gadolinium pyrosilicate (space group P2_1/c, monoclinic) / DFT-r2SCAN (remark: the magnetic order is undecided) / magnetization M: 0.00 Bohr magnetons per atom
Fe2Pd5 (space group C2/c, monoclinic) / DFT-r2SCAN / magnetization M: 1.18 Bohr magnetons per atom
BaLaGaO4 (space group P212121) / DFT-HSE06 / magnetization M: 0.00 Bohr magnetons per atom
Li3Cu4Al2 (space group P-3m1, trigonal) / DFT-r2SCAN / magnetization M: 0.00 Bohr magnetons per atom
CsCl-type YMg / DFT-r2SCAN / magnetization M: 0.00 Bohr magnetons per atom
LiSc4Al3 (space group R-3m, rhombohedral) / DFT-r2SCAN / magnetization M: 0.00 Bohr magnetons per atom
ordered HgSe0.8S0.2 (space group P3m1, trigonal) / r2SCAN+rVV10 / magnetization M: 0.00 Bohr magnetons per atom
dolomite-type barium titanium borate / DFT-HSE06 / magnetization M: 0.00 Bohr magnetons per atom
CeB2C (space group R-3m) / DFT-r2SCAN / magnetization M: 0.00 Bohr magnetons per atom
Sr2Bi2Se5 (space group P-3m1, trigonal) / vdW-DF-cx / magnetization M: 0.00 Bohr magnetons per atom
BaCa2UN4 (space group Fmm2, orthorhombic) / DFT-r2SCAN / magnetization M: 0.00 Bohr magnetons per atom
LiHg2 (space group I4/mmm, tetragonal) / DFT-r2SCAN / magnetization M: 0.00 Bohr magnetons per atom
CaSc4O6 (space group Cmcm, orthorhombic) / DFT-r2SCAN / magnetization M: 0.00 Bohr magnetons per atom
KVO2(SO4) (space group P2_12_12_1, orthorhombic) / r2SCAN+U / magnetization M: 0.00 Bohr magnetons per atom
AgCuHgSnTe4 (space group I-4) / DFT-r2SCAN / magnetization M: 0.00 Bohr magnetons per atom
Ga4GeSb2Se (space group I-42m) / r2SCAN+rVV10 / magnetization M: 0.00 Bohr magnetons per atom
CaSn5O11 (space group Cmcm, orthorhombic) / DFT-r2SCAN / magnetization M: 0.00 Bohr magnetons per atom
SrAu3Ga4 (space group P4/mmm, tetragonal) / DFT-r2SCAN / magnetization M: 0.00 Bohr magnetons per atom
Sr4Al6O12Se (space group I-43m) / DFT-r2SCAN / magnetization M: 0.00 Bohr magnetons per atom
TmCoSi2 (space group Cmcm) / DFT-r2SCAN (remark: 4f moments left out) / magnetization M: 0.00 Bohr magnetons per atom
Sm2PdP2 (space group P6_3/mmc, hexagonal) / DFT-r2SCAN (remark: 4f moments left out) / magnetization M: 0.00 Bohr magnetons per atom
Sc6Se2S3 (space group C2/m, monoclinic) / DFT-r2SCAN / magnetization M: 0.00 Bohr magnetons per atom
AgAlGeSe4 (space group I-4) / r2SCANh / magnetization M: 0.00 Bohr magnetons per atom
Ga2Sb2Te5 (space group P-3m1) / r2SCAN+rVV10 / magnetization M: 0.00 Bohr magnetons per atom
chalcopyrite copper aluminum ditelluride / DFT-r2SCAN / magnetization M: 0.00 Bohr magnetons per atom
ordered Mg0.25Zn0.75S (space group P-43m, cubic) / DFT-r2SCAN / magnetization M: 0.00 Bohr magnetons per atom
Zr2Ni2Pd (space group P4/mbm) / DFT-r2SCAN / magnetization M: 0.00 Bohr magnetons per atom
ordered Hg0.5Cd0.5Te (space group P-4m2, tetragonal) / r2SCAN+rVV10 / magnetization M: 0.00 Bohr magnetons per atom
Sc3Co2Ga9 (space group Immm, orthorhombic) / DFT-r2SCAN / magnetization M: 0.00 Bohr magnetons per atom
AuCdSb (space group F-43m, cubic) / DFT-r2SCAN / magnetization M: 0.00 Bohr magnetons per atom
BiSbTe2S (space group R3m) / rev-vdW-DF2 / magnetization M: 0.00 Bohr magnetons per atom
ZnGaAsS (space group R3m, rhombohedral) / r2SCANh / magnetization M: 0.00 Bohr magnetons per atom